With SOGGA11-X, we obtain for monoclinic SrBaSH2 [C2/m] a calculated bandgap of 4.56 eV.
Calculations on a 2D slab of monoclinic AlCrSe3 [P21/m] (1L nanosheet) with HSE06 yield a calculated bandgap of 1.68 eV.
Calculations on the tetragonal SnSc2O2 (100) surface [I4/mmm] (t_film = 5.3 Å) with HSE06 yield a calculated bandgap of 0.00 eV.
Calculations on the orthorhombic Co2Si (110) surface [Pnma] (t_film = 8.8 Å) with r2SCAN yield a calculated bandgap of 0.00 eV. In experiments on bulk Co2Si (Pnma), the band gap is 0 eV (metallic, no gap).